Computed values

* TiNb3CN3 in P3m1, -2.4% uniaxial strain along [11-20]: MS2 electronic density of states near the Fermi level (within about 0.2 eV) 0.399 states/eV per atom
* Sc2PdGa2 in P4/mbm: optB88-vdW electronic density of states near the Fermi level (within about 0.2 eV) 0.644 states/eV per atom
* Ag₂Te₃ in No. 71: LDA electronic density of states near the Fermi level (within about 0.2 eV) 0.292 states/eV per atom
* GePdTi in No. 189, +2% strain applied along the [11̄00] axis: WC electronic density of states near the Fermi level (within about 0.2 eV) 0.500 states/eV per atom
* CoIr₃ in No. 221, +2.4% (001) biaxial strain: SCAN+rVV10 electronic density of states near the Fermi level (within about 0.2 eV) 1.308 states/eV per atom, mean Fermi velocity ⟨vF⟩ 4.183 10⁵ m/s, strain energy 31.18 meV/atom, average in-plane stress (tensile positive) 15.04 GPa
* C11b molybdenum digermanide, +1.6% strain applied along the [110] axis: r²SCAN electronic density of states near the Fermi level (within about 0.2 eV) 0.146 states/eV per atom, strain energy 4.061 meV/atom, axial stress under uniaxial loading (tensile positive) 5.595 GPa
* NOY₈ in No. 5, +3% (010) biaxial strain: MS1 electronic density of states near the Fermi level (within about 0.2 eV) 1.426 states/eV per atom
* B2 lead monoselenide: MS-B86bl (remark: doubtful) electronic density of states near the Fermi level (within about 0.2 eV) 0.432 states/eV per atom
* WPt5 in P-62m: PBEsol electronic density of states near the Fermi level (within about 0.2 eV) 1.060 states/eV per atom
* ThSi2-type YSi2 in I41/amd, +1.2% biaxial strain in the (001) plane: r²SCAN electronic density of states near the Fermi level (within about 0.2 eV) 0.433 states/eV per atom, strain energy 1.450 meV/atom, average in-plane stress (tensile positive) 0.740 GPa
* La₃MgMn in No. 221: r²SCAN electronic density of states near the Fermi level (within about 0.2 eV) 1.222 states/eV per atom
* In₅Pt₂Zr in No. 139: r²SCAN electronic density of states near the Fermi level (within about 0.2 eV) 0.238 states/eV per atom